Crystal; Symmetry; Theory; Remark; ω_max(Γ) [1/cm]
Zr₂CaSrO₆; No. 44; MACE-MPA-0 (machine-learned potential); without LO-TO splitting; 742